DFT results

Compound  Symmetry  System  Functional  Remark  net magnetic moment μ [Bohr magnetons per atom]  expt.
Co2Pd  P-3m1  -  DFT-PBE  -  1.28  -
CoAg2Cu  C2/m  -  PW91  -  0.42  -
CoNiCu  P3m1  (11-20) surface, 4.9 Å film  DFT-r2SCAN  -  0.88  -
MnFeNi  I4mm  -  DFT-PBEsol  doubtful  0.16  -
FePd(11-20)  P-6m2  t_film = 5.4 Å  DFT-PBE  -  1.68  -
calcite-type FeCO3  -  -  DFT-PBE  -  0.80  -
bcc Fe  -  -  r2SCAN+rVV10  -  2.61  saturation moment per atom = 2.219 μB (bcc, extrapolated to 0 K)
HfVSe4  P2/m  2D form, 1L  DFT-PBEsol  -  0.19  -